1. short-circuited TiN(111)/Hf$_{0.5}$Zr$_{0.5}$O$_2$(001)/TiN(111) capacitor with a polar Pca2_1 film and N-terminated electrodes, 8 cation planes thick, ordered alloy, rock-salt TiN strained to fit the film, abrupt single-domain model, polarization counted from cubic fluorite, with 1/2 O added and 1/2 H added for each outermost cation at its top interface, polarized away from the top interface, at the interface that the polarization points away from: r²SCAN+rVV10 (remark: not checked against measurements; an electrode reconstructed; the film reconstructed here) height of the film's outermost O atom relative to its last cation plane 1.42 angstrom
2. short-circuited Pt(111)/Hf$_{0.5}$Zr$_{0.5}$O$_2$(111)/Pt(111) capacitor with the film in the ferroelectric Pca2_1 phase, 6 cation planes thick, ordered alloy, fcc Pt strained to fit the film, abrupt single-domain model, polarization counted from cubic fluorite, with 1/2 O added and 1/2 H added for each outermost cation at its top interface, polarized away from the top interface, at the interface that the polarization points away from: r²SCAN+rVV10 (remark: not checked against measurements; an electrode reconstructed) height of the film's outermost O atom relative to its last cation plane 2.04 angstrom
3. a shorted capacitor of polar (Pca21) ZrO2 (001) between Mo(110) electrodes, 8 cation planes thick, bcc Mo strained to fit the film, abrupt single-domain model, polarization counted from cubic fluorite, with 1/2 F added for each outermost cation at its top interface, polarized away from the top interface, at the interface that the polarization points away from: r²SCAN+rVV10 (remark: not checked against measurements) height of the film's outermost O atom relative to its last cation plane 1.77 angstrom